| Compound | Symmetry | Case | observed | Method | Remark | Result |
|---|---|---|---|---|---|---|
| Cd2GeSiP4 | I-4 | - | - | PBE0 | - | calculated band gap 2.72 eV |
| Ta₂Si | P4/nmm | - | - | BEEF-vdW | - | density of states within about 0.2 eV of the Fermi level 0.503 states/eV per atom |
| Zr₃TaCN₃ | Amm2 | - | - | rMS-RPBEl | - | density of states within about 0.2 eV of the Fermi level 0.309 states/eV per atom |
| CoInO₄ | P2₁/c | - | - | DFT (PBEsol) | - | longitudinal speed of sound in a polycrystal 6.010 km/s; transverse speed of sound in a polycrystal 3.467 km/s; elastic Debye temperature 523.9 K |
| Zr2Hf3TiO2 | Imm2 | - | - | vdW-DF2 | - | density of states within about 0.4 eV of the Fermi level 0.589 states/eV per atom; energy of mixing from ZrTi2O and ZrHf2O in the Cmmm structure 7.901 meV/atom |
| BaCaBi₂O₄I₂ | Amm2 | (001) biaxial strain, ε = +1% | - | DFT (PBEsol) | - | energy relative to the unstrained cell 1.540 meV/atom; mean in-plane stress, positive in tension 1.076 GPa |
| NbIrPb | F-43m | on the lattice of NbIrSn | - | v2-sregTM | - | calculated band gap 0.85 eV |
| anatase-type ZrO₂ | - | (110) biaxial strain, ε = +1.2% | - | MS-B86bl | - | energy relative to the unstrained cell 2.062 meV/atom; mean in-plane stress, positive in tension 2.057 GPa |
| MgCd₂S₂Se | I4̄m2 | - | - | PET-MAD-S 1.6 (machine-learned potential) | - | volume 25.5 Å³/atom |
| CoNi2InSb | P3m1 | - | - | r2SCAN+rVV10 | - | density of states within about 0.2 eV of the Fermi level 0.724 states/eV per atom |
| In₆GaP₃As₄ | R3m | - | - | PET-OMat-S (machine-learned potential) | - | formation energy -0.24 eV/atom |
| NSe₂O | P1̄ | at 2 GPa | - | PBEsol+D3(BJ) | - | calculated band gap 0.69 eV |
| CdHgZn₂S₄ | I4̄ | in the unit cell of CdHgZn₂Se₄ | - | hybrid DFT (HSE06) | - | lowest optical phonon at the zone centre (negative if imaginary) 42.96 cm⁻¹ |
| ordered In₀.₂Al₀.₈Sb | I4̄ | - | - | DFT-LDA | - | formation energy -0.14 eV/atom |
| Ba₄Li₃AgSb₄ | Imm2 | - | - | PET-OMat-S+D3(BJ) (machine-learned potential) | without LO-TO splitting | highest zone-center phonon frequency 360 cm-1 |
| Ga₃Al₂P₂Sb₃ | R3m | (0001) biaxial strain, ε = -0.5% | - | hybrid DFT (HSE06) | without LO-TO splitting | highest zone-center phonon frequency 392 cm-1 |
| Na₂AuPO₄ | I4̄2m | - | - | DFT (r2SCAN) | - | density 5.114 g/cm³; mean distance to the nearest neighbour 1.832 Å; lattice constant a 4.864 Å; lattice constant c 9.277 Å; mean distance from the Au site to its 4 nearest neighbours 2.382 Å |
| La₂MoWN₆ | Pm | - | - | DFT (PBEsol) | doubtful: the cell and its end members may not have kept one structure | energy of mixing from LaWN3 and LaMoN3 in the Pmc21 structure 1.972 meV/atom |
| ZrS2Br2 | C2/m | +2% biaxial strain in the (001) plane | - | HSE06+D3 | without LO-TO splitting | highest zone-center phonon frequency 575 cm-1 |
| Al₃GaN₂AsP | Cm | - | - | DFT (PBEsol) | - | density of states within about 0.4 eV of the Fermi level 0.162 states/eV per atom; highest zone-centre vibration of the computed cell 547.9 cm⁻¹; energy of mixing from Al3GaN2As2 and Al3GaN2P2 in the Cmm2 structure 4.679 meV/atom |
| TiAlN2 | P4/mmm | - | - | SCAN | doubtful: it includes the strain energy of another functional's geometry | energy of mixing from AlN and TiN in the Fm-3m structure 183.0 meV/atom |
| Mg₂CdSc₆Hg₃ | Cmmm | in the unit cell of Mg₂CdSc₆Zn₃ | - | DFT (r2SCAN) | - | density of states within about 0.4 eV of the Fermi level 0.870 states/eV per atom |
| PbGe₄C | I4̄m2 | at 3 GPa | - | PBEsol+D3 | - | density of states within about 0.2 eV of the Fermi level 0.292 states/eV per atom |
| zinc-blende CdSe | F4̄3m | - | band gap = 1.7 eV (zincblende, 300 K) | DFT-LDA | - | calculated smallest direct gap 0.408 eV |